MgRuIrGe in F-43m, neutral Ru-on-Ir antisite, 32-atom cell, from the pure elements by PET-OMAD-S (machine-learned potential) → ΔEf 0.55 eV
NiSn2 in Fm-3m, neutral Sn vacancy, 24-atom cell, Ni-rich by rev-vdW-DF2 (remark: doubtful: it includes the strain energy of another functional's geometry) → ΔEf 0.75 eV
CrN2W in R3m, (11-20) facet, 7.1 Å film by PBEsol (remark: not the ground state; doubtful) → mean density of states in a window of roughly ±0.2 eV centred on EF 0.576 states/eV per atom, spin polarization near the Fermi level 6.33 %, largest on-site spin moment 1.909 Bohr magnetons
wurtzite cadmium telluride, Ta substitutional on Cd, 1 in 18 by PBEsol (remark: doubtful: the moment doesn't fit the electron count, so bands are partly filled on this k-mesh) → net spin magnetic moment per cell 2.75 Bohr magnetons, largest on-site spin moment 1.409 Bohr magnetons
antiperovskite CCo3Sn, B substitutional on C, 1 in 7 by r2SCAN (remark: doubtful) → energy of substitution -0.62 eV
CsIrS2 in P63/mmc, As substitutional on S, 1 in 16 by r2SCAN → lattice parameter a 3.775 Å, c lattice constant 14.63 Å, mean distance between the dopant and its 3 nearest neighbours 2.430 Å, ΔV_atom/V_atom 0.958 %
BeCd2SeTe2 in Imm2 by r2SCAN → volume per atom 28.5 Å^3/atom
MgAl2O4 (magnesium aluminate) in I41/amd, Pt substitutional on Al, 1 in 8 by HSE06 → calculated E_LUMO − E_HOMO 2.154 eV, net spin magnetic moment per cell 1 Bohr magnetons, largest on-site spin moment 0.612 Bohr magnetons
MoNb3Ru in Cmcm, (001) facet, 9.0 Å film by PBEsol → vacuum work function 4.47 eV
Co2Y3, film with its surfaces parallel to the (0001) planes, about 12 Å thick, with La for the outermost Y by PBEsol → vacuum work function 2.26 eV
SbSe4Sn2 in Fdd2 by HSE06 (remark: doubtful: it includes the strain energy of another functional's geometry) → heat of formation -0.28 eV/atom
NiRuSi2Ta2 in R3m, neutral antisite Si on the Ni sublattice, 24-atom cell by SCAN+rVV10 → net spin magnetic moment per cell 0.001 Bohr magnetons, largest on-site spin moment 0.001 Bohr magnetons